zinc-blende GeSi, point defect Coᵢ
functional: DD-RSH-CAM
remark: this charge state isn't settled
nearest-neighbor Co-Si distance (charge state +1): 2.43 Å